Calculated properties

formula	symmetry	method	formation energy per atom [eV per atom]
cubic WKO$_{3}$	No. 221	PBE	-2.12